rhombohedral Ti2InN (space group #160) by PET-MAD-S 1.6 (machine-learned potential) => mean atomic volume 14.4 Å³ per atom
Hf4NiPd7Sn4 (space group P-43m) by r2SCAN+rVV10 => N(E) within ~0.4 eV of EF 0.384 states/eV per atom
monoclinic PdTe2O5 (space group #15), Te-site Nb, 1 in 8 by DFT-r2SCAN => lattice constant a 12.05 Å, length of lattice vector b 5.559 Å, c 7.433 Å, average distance from the impurity site to the 3 nearest atoms 1.921 Å, relative change in mean atomic volume -3.909 %
tetragonal AuTlS2 (space group #127), Tl-site Ga, 1 in 8 by DFT-PBEsol => substitutional energy 0.67 eV
cubic RaSrNiWO6 (space group #216), O-site N, 1 in 24 by r2SCAN+rVV10 (remark: not the ground state; doubtful: it includes the strain energy of another functional's geometry) => substitutional energy 4.82 eV
tetragonal Ti2Rh (space group #139), Ti-site Sn, 1 in 18 by DFT-r2SCAN => substitutional energy 0.29 eV
monoclinic Ge7SSe5Te (space group #8), neutral Ge interstitial, 42-atom cell, from the pure elements by DFT-HSE06 (remark: doubtful: it includes the strain energy of another functional's geometry) => defect formation energy 2.58 eV
MgYZn (space group P-62m), (10-10) surface, 12.9 Å film by vdW-DF-cx (remark: doubtful: it includes the strain energy of another functional's geometry) => surface energy per unit area 1.61 J/m2
ZrCo6Si6 (space group P6/mmm) by LAK (remark: doubtful: the average over energy may be far from the value at the Fermi level itself, and can even change the other way) => N(E) within ~0.4 eV of EF 0.491 states/eV per atom
orthorhombic Ag2ZnF5 (001) surface (space group #63), 15.9 Å film by r2SCAN+D3(BJ) => N(E) within ~0.2 eV of EF 0.554 states/eV per atom
monoclinic La3Rh4Ga2 (space group #12), neutral La interstitial, 27-atom cell, from the pure elements by MS-B86bl (remark: doubtful: it includes the strain energy of another functional's geometry) => defect formation energy 1.72 eV
tetragonal LaRhP (space group #109), La-site Y, 1 in 10 by DFT-HSE06 => N(E) within ~0.4 eV of EF 0.394 states/eV per atom